Computed values

Ba1 Co1 Mn1 P2 [I-4m2, #119] was studied in r2SCAN, where its bulk modulus K equals 63 GPa.
LiCmSiO4 [P21/c] was studied in r2SCAN, where its max. atomic-sphere spin moment ms equals 6.41 Bohr magnetons and its ΔE (lowest non-altermagnetic order minus lowest altermagnetic order) equals -2.2 meV per magnetic atom.
Ba2Pt3CuZn4 [P-4m2] was studied in r2SCAN, where its formation energy equals -0.6 eV/atom.
Within r2SCAN+rVV10, Cl7 Pu1 Rb3 [Cm, #8] is found to have a computed electronic band gap of 0.9 eV.
Within r2SCAN, Cd1 F3 Li1 [P6_322, #182] is found to have an energy separation ΔE to the next valence band of 0.25 eV.
Cl6 Tc1 Tl2 [P-3m1, #164] was studied in r2SCAN+rVV10, where its closest Tc–Cl contact distance equals 2.36 Å and its closest Tl–Cl contact distance equals 3.30 Å.
B2 Mo1 Ni1 W1 [Imm2, #44] was studied in r2SCAN, where its reflectance at 450 nm equals 50 %, its reflectance at 550 nm equals 54 %, its reflectance at 633 nm equals 55 % and its reflectance at 650 nm equals 55 %.
Within r2SCAN, ordered Sr0.5Ca0.5Au5 [Pmmm, #47] is found to have a magnitude of CQ(Ca) of 2.71 MHz and a highest pure quadrupole resonance frequency of calcium of 0.580 MHz.
Within r2SCAN, C4 Nb2 Sc1 Ta1 [P2/m, #10] is found to have a shear elastic modulus of 209 GPa, a Young modulus of 504 GPa, a Poisson coefficient of 0.20, a ρ of 8.37 g/cm3, a K of 283 GPa and a universal anisotropic index of 0.09.
Y3Mg3AuZn2 [P-62m] was studied in r2SCAN, where its Im ε_inter at ħω = 3 eV equals 7.9 and its Im ε_inter at ħω = 5 eV equals 6.6.
Fe5 Mn3 [Pmm2, #25] was studied in r2SCAN, where its log-log slope of magnetic moment versus volume equals 0.84 and its K equals 108 GPa.
Cu3Sn4 [R-3m] was studied in r2SCAN, where its Im ε_inter at ħω = 0.5 eV equals 104, its Im ε_inter at ħω = 0.75 eV equals 76, its Im ε_inter at ħω = 1 eV equals 50, its Im ε_inter at ħω = 1.25 eV equals 41, its Im ε_inter at ħω = 1.5 eV equals 35 and its Im ε_inter at ħω = 2 eV equals 24.
Al5 Cu3 Sr1 [Cmcm, #63] was studied in r2SCAN, where its Cu 3d PDOS per atom integrated over occupied states equals 9.7, its occupied Cu 3d band center relative to the Fermi level equals -3.88 eV, its Al 3p PDOS per atom integrated over occupied states equals 2.5 and its occupied Al 3p band center relative to the Fermi level equals -3.48 eV.
Within r2SCAN, Ga1 Hf2 Sb3 [P-4m2, #115] is found to have a N_5d(EF) of Hf in states/(eV·Hf atom) of 0.51, a N_4s(EF) of Ga in states/(eV·Ga atom) of 0.050, a N_4p(EF) of Ga in states/(eV·Ga atom) of 0.23, a N_5s(EF) of Sb in states/(eV·Sb atom) of 0.015 and a N_5p(EF) of Sb in states/(eV·Sb atom) of 0.19.
Within r2SCAN, TiZnIn [P63/mmc] is found to have a formation energy of -0.2 eV/atom.
Al3 Ge3 Mg1 [R-3, #148] was studied in r2SCAN, where its volume-normalised absorption cross-section of a small spherical particle in water over 400–700 nm equals 5.6 μm²/μm³ and its volume-normalised absorption cross-section of a small spherical particle in water over 700–1350 nm equals 7.1 μm²/μm³.